## amorphous InGaZnO₄ generated with a cooling rate of 270 K/ps, O atom (bonded to 2 In and 1 Ga; 3.30 Å from the defect) at an O vacancy (charge 0; the missing O was bonded to 1 In, 2 Ga and 1 Zn; nearest metals Ga at 1.5 Å, Zn at 1.7 Å, Ga at 2.4 Å, In at 2.5 Å and In at 3.5 Å)
LAK on r2SCAN geometries results
remark: such values missed their lab check; a learned potential made the glass
nuclear quadrupole coupling constant C_Q of ¹⁷O: 4.84 MHz

## amorphous oxide with a metal composition of In:Ga:Zn = 1:3:2, O atom (bonded to 2 Ga and 2 Zn; 3.59 Å from the defect) at an O vacancy (charge 0; the missing O was bonded to 2 In and 1 Ga; nearest metals In at 1.6 Å, Ga at 1.9 Å, In at 2.0 Å, Ga at 3.2 Å and Ga at 3.2 Å)
r²SCAN results
remark: such values missed their lab check; a learned potential made the glass
nuclear quadrupole coupling constant C_Q of ¹⁷O: -2.18 MHz
electric field gradient asymmetry parameter: 0.41